{"formula": "Li2HfS2Se", "sg": "C2/m", "xc": "r2SCAN", "calculated minimum direct band gap [eV]": 1.564}
{"formula": "CSiTiV", "sg": "P-3m1", "xc": "r2SCAN", "average DOS within approximately ±0.2 eV of the Fermi level [states/eV per atom]": 0.423}
{"formula": "MgCu4P2", "sg": "R-3m", "xc": "SevenNet-0 (machine-learned potential)", "bulk modulus [GPa]": 113}
{"formula": "CuNb16Pt", "sg": "Cmmm", "case": "under biaxial strain of +0.8% in the (010) plane", "xc": "PET-OMat-S (machine-learned potential)", "V/N [Å³ per atom]": 18}
{"formula": "Cu2P2U", "sg": "P-3m1", "xc": "HISS", "calculated VBM–CBM gap [eV]": 0.0}
{"formula": "B2 cesium bromide", "case": "under biaxial strain of -0.8% in the (110) plane", "xc": "LDA", "hole effective mass (harmonic mean over directions) [m₀]": 0.875, "E_strained − E_unstrained [meV per atom]": 0.613, "average in-plane stress (σ_xx + σ_yy)/2 (tensile > 0) [GPa]": -0.356}
{"formula": "Ta3W13", "sg": "Amm2", "case": "uniaxial [010] strain of -2%", "xc": "PET-MAD-S 1.6 (machine-learned potential)", "V/N [Å³ per atom]": 16}
{"formula": "monoclinic indium tantalate", "case": "[100] axis strained by -3%, remaining dimensions unchanged", "xc": "vdW-DF2", "remark": "doubtful", "hole effective mass (harmonic mean over directions) [m₀]": 2.109}
{"formula": "Al5As3PSb", "sg": "Imm2", "xc": "PET-OMAD-S (machine-learned potential)", "arithmetic mean of the Voigt and Reuss shear moduli [GPa]": 34.39, "E_VRH [GPa]": 87.98, "ν_VRH": 0.279, "Vickers hardness (empirical model) [GPa]": 5.193, "longitudinal acoustic velocity (polycrystalline average) [km/s]": 5.568, "polycrystalline transverse sound velocity [km/s]": 3.082}
{"formula": "Ba2Ir3O8", "sg": "C2/m", "case": "under biaxial strain of +2.4% in the (001) plane", "xc": "r2SCAN", "maximum first-shell Ir–neighbour separation r_max [Å]": 2.118, "ε_zz (z normal to the (001) plane) [%]": -2.416}
{"formula": "Mo4AlRuN2", "sg": "P-6m2", "xc": "PBEsol", "V/N [Å³ per atom]": 12}
{"formula": "Al2Fe2Y", "sg": "I4/mmm", "case": "spin-paired calculation", "xc": "r2SCAN", "V/N [Å³ per atom]": 16}
{"formula": "Hg2Pb4SeTe5", "sg": "P3m1", "xc": "PBEsol", "V/N [Å³ per atom]": 40}
{"formula": "MoPt3", "sg": "P63/mmc", "xc": "PBEsol", "average DOS within approximately ±0.2 eV of the Fermi level [states/eV per atom]": 0.717}
{"formula": "Se3V2", "sg": "P-31c", "case": "in the unit cell of Cr2Se3", "xc": "r2SCAN", "net spin moment [μB per atom]": 0.8}
{"formula": "magnesium molybdate", "sg": "I41/a", "xc": "PBEsol", "elastic stiffness c11 [GPa]": 174.9, "elastic stiffness c12 [GPa]": 72.69, "elastic stiffness c13 [GPa]": 78.82, "elastic stiffness c33 [GPa]": 130.2, "elastic stiffness c44 [GPa]": 13.49}